Computed values

* Sn$_{3}$S$_{2}$Se$_{4}$ (P3m1, #156), +0.5% uniaxial deformation along [0001]: rVV10 elastic strain energy 0.054 meV per atom, uniaxial stress σ (positive in tension) 0.134 GPa
* AlTa (Cmcm, #63): r²SCAN lowest Γ-point phonon frequency excluding acoustic modes (imaginary reported as negative) 62.75 cm^-1
* Y$_{3}$Sb$_{2}$Te (P$\bar{3}$m1, #164): SevenNet-0 (machine-learned potential) mean atomic volume 30.0 Å3/atom
* PbHf$_{3}$O$_{8}$ (Immm, #71), (001) biaxial strain, ε = -2%: PBEsol mean atomic volume 12.5 Å3/atom
* PdIrO$_{4}$ (Cmmm, #65): r²SCAN density of electronic states g(E) within roughly 0.4 eV on either side of the Fermi level 0.358 states/eV per atom, electron spin polarization in an energy window around E$_{F}$ 4.31 %, maximum local spin moment 0.503 μB
* NbTi$_{7}$C$_{4}$ (R3m, #160): PBEsol mean atomic volume 13.1 Å3/atom
* ScLa$_{2}$Ge$_{2}$ (Immm, #71): r²SCAN heat of formation -0.85 eV atom⁻¹
* Ti2PtPd3 (Pmm2): PET-OMAD-S (machine-learned potential) lowest Γ-point phonon frequency excluding acoustic modes (imaginary reported as negative) 69.42 cm^-1
* Sc2Ni2Si (Immm), -2.25% biaxial strain in the (001) plane: MS1 mean atomic volume 15.0 Å3/atom
* WPb$_{2}$O$_{5}$ (C2/c, #15): HSE12 bulk modulus B 76 GPa
* TiSi$_{4}$TaC$_{6}$ (P3m1, #156): WC (remark: doubtful: it includes the strain energy of another functional's geometry) heat of formation -0.10 eV atom⁻¹
* ordered KBr$_{0.25}$Cl$_{0.75}$ (Imm2, #44): PBEsol longitudinal wave velocity of the polycrystalline aggregate 3.175 km/s, polycrystalline transverse sound velocity 1.422 km/s, elastic Debye temperature θ$_{D}$ 140.7 K